Q: What does r2SCAN give for SrMgPtO4 (Pnma, #62)?
A: The density is 7.25 g/cm³, the energy above competing phases is 87 meV/atom and the cohesive energy is 4.93 eV/atom.

Q: What does r2SCAN+rVV10 give for ordered In0.25Ga0.75 (Pm-3m, #221)?
A: The density is 6.81 g/cm³, the energy above competing phases is 131 meV/atom, the cohesive energy is 2.80 eV/atom and the states at Fermi level is 0.38 per eV per atom.

Q: What does r2SCAN give for Zr4Al3C6 (P63/mmc, #194)?
A: The density is 5.36 g/cm³, the energy above competing phases is -1 meV/atom, the cohesive energy is 6.83 eV/atom and the states at Fermi level is 0.07 per eV per atom.

Q: What does r2SCAN+rVV10 give for ordered In0.5Al0.5P (I-42d, #122)?
A: The density is 3.72 g/cm³, the energy above competing phases is -2 meV/atom and the cohesive energy is 3.91 eV/atom.

Q: What does r2SCAN give for Ag2ZnGeTe4 (I-4, #82)?
A: The density is 5.87 g/cm³, the energy above competing phases is -11 meV/atom and the cohesive energy is 2.74 eV/atom.

Q: What does r2SCAN give for Hf2Re4Si5 (Ibam, #72)?
A: The density is 12.91 g/cm³, the cohesive energy is 6.52 eV/atom and the states at Fermi level is 0.514 per eV per atom.

Task: estimate the r2SCAN result for CaIr6Si4 (P-6m2, #187).
Answer: density 13.45 g/cm³, energy above competing phases 6 meV/atom, cohesive energy 6.59 eV/atom and states at Fermi level 0.28 per eV per atom

Q: What does r2SCAN give for Ba2HfSi2O8 (P-3, #147)?
A: The density is 4.90 g/cm³, the energy above competing phases is 53 meV/atom and the cohesive energy is 6.58 eV/atom.

Task: estimate the r2SCAN result for HfTaCP (P63mc, #186).
Answer: density 11.79 g/cm³, energy above competing phases 4 meV/atom, cohesive energy 7.41 eV/atom and states at Fermi level 0.14 per eV per atom

Q: What does r2SCAN give for BaCeN2 (R-3m, #166)?
A: The density is 6.77 g/cm³, the energy above competing phases is 36 meV/atom and the cohesive energy is 5.14 eV/atom.

Task: estimate the r2SCAN result for YSbO4 (P2/c, #13).
Answer: density 6.02 g/cm³, energy above competing phases 26 meV/atom and cohesive energy 5.61 eV/atom

Q: What does r2SCAN+rVV10 give for GeRuSe (Pmn21, #31)?
A: The density is 8.15 g/cm³, the energy above competing phases is 36 meV/atom and the cohesive energy is 4.87 eV/atom.